Simulation summary

r²SCAN run on Zr4Co4Si7 [I4/mmm] finished: Zr 4d PDOS per atom integrated over occupied states = 3.3, band center ε_4d − EF of occupied Zr states = -2.61 eV, Co 3d PDOS per atom integrated over occupied states = 8.0, band center ε_3d − EF of occupied Co states = -2.20 eV, Si 3p PDOS per atom integrated over occupied states = 2.9, band center ε_3p − EF of occupied Si states = -4.12 eV
r²SCAN run on Rb2BaAcF8 [I-4m2] finished: Ac 5f PDOS per atom integrated over occupied states = 0.4, band center ε_5f − EF of occupied Ac states = -0.88 eV, F 2p PDOS per atom integrated over occupied states = 5.6, band center ε_2p − EF of occupied F states = -0.80 eV
r²SCAN run on Mn2Pd3In [Cmmm] finished: In 5p PDOS per atom integrated over occupied states = 2.4, band center ε_5p − EF of occupied In states = -3.77 eV
r2SCAN+rVV10 run on Mg2SnBi [P1] finished: Sn 5s PDOS per atom integrated over occupied states = 1.6, band center ε_5s − EF of occupied Sn states = -7.57 eV, Sn 5p PDOS per atom integrated over occupied states = 3.3, band center ε_5p − EF of occupied Sn states = -2.67 eV, Bi 6s PDOS per atom integrated over occupied states = 1.9, band center ε_6s − EF of occupied Bi states = -11.29 eV
r²SCAN run on MnFeSi [P-62m] finished: Mn 3d PDOS per atom integrated over occupied states = 5.8, band center ε_3d − EF of occupied Mn states = -2.46 eV, Fe 3d PDOS per atom integrated over occupied states = 7.0, band center ε_3d − EF of occupied Fe states = -2.12 eV, Si 3p PDOS per atom integrated over occupied states = 3.2, band center ε_3p − EF of occupied Si states = -4.17 eV
r²SCAN run on Y2FePdC [P4/mmm] finished: C 2p PDOS per atom integrated over occupied states = 3.5, band center ε_2p − EF of occupied C states = -2.97 eV
r²SCAN run on Ba7Pt(BO3)6 [R-3] finished: O 2p PDOS per atom integrated over occupied states = 5.1, DOS-weighted average of E − E_VBM over occupied O 2p states = -2.39 eV
r²SCAN run on TmNiSi2 [Cmcm] finished: Tm 5d PDOS per atom integrated over occupied states = 2.3, band center ε_5d − EF of occupied Tm states = -3.17 eV, Ni 3d PDOS per atom integrated over occupied states = 8.9, band center ε_3d − EF of occupied Ni states = -2.77 eV, Si 3p PDOS per atom integrated over occupied states = 3.0, band center ε_3p − EF of occupied Si states = -4.02 eV
r2SCAN+rVV10 run on In6SnTe10 [C2] finished: Te 5s PDOS per atom integrated over occupied states = 1.8, DOS-weighted average of E − E_VBM over occupied Te 5s states = -10.82 eV, Te 5p PDOS per atom integrated over occupied states = 4.3, DOS-weighted average of E − E_VBM over occupied Te 5p states = -2.34 eV
r²SCAN run on Bi4Ru6O19 [P1] finished: Bi 6s PDOS per atom integrated over occupied states = 1.8, DOS-weighted average of E − E_VBM over occupied Bi 6s states = -9.74 eV, Bi 6p PDOS per atom integrated over occupied states = 1.2, DOS-weighted average of E − E_VBM over occupied Bi 6p states = -4.68 eV, Ru 4d PDOS per atom integrated over occupied states = 5.8, DOS-weighted average of E − E_VBM over occupied Ru 4d states = -4.16 eV
r2SCAN+rVV10 run on gamma-chlorpropamide (C10H13ClN2O3S) finished: C 2p PDOS per atom integrated over occupied states = 2.8, DOS-weighted average of E − E_VBM over occupied C 2p states = -4.44 eV, H 1s PDOS per atom integrated over occupied states = 0.7, DOS-weighted average of E − E_VBM over occupied H 1s states = -5.13 eV, O 2p PDOS per atom integrated over occupied states = 4.8, DOS-weighted average of E − E_VBM over occupied O 2p states = -3.09 eV
r²SCAN run on HfZr5In4 [P4/mmm] finished: In 5p PDOS per atom integrated over occupied states = 2.3, band center ε_5p − EF of occupied In states = -2.75 eV